Calculated properties

We ran optB88-vdW//rev-vdW-DF2 on the surface reaction C2H5(ads) + O(ads) → C2H4(ads) + OH(ads) on Ru(0001) (remark: not checked against measurements) and found that its ΔrE for separately adsorbed species is 0.35 eV.

When the elementary step cyclo[C(CCH2)CHCH(O)CHCHCH]* + O* -> cyclo[C(CCH)CHCH(O)CHCHCH]* + OH* on the Mo(111) surface is calculated with rev-vdW-DF2 (remark: not checked against measurements), the ΔrE for separately adsorbed species is 0.30 eV.